Sr2RhZn in Amm2 by r2SCAN → resistivity at 300 K 23.4 μΩ cm